DFT results

r2SCAN meta-GGA gives a manganese-for-titanium substitution (Mn_Ti) in Heusler TiCo2Al [Fm-3m, no. 225] (1 in 8) a density of states within about 0.4 eV of the Fermi level of 0.348 states/eV per atom, a spin polarisation near the Fermi level of 80.52 %, a net spin moment of the cell of 11 μB and a largest spin moment on one atom of 3.243 μB.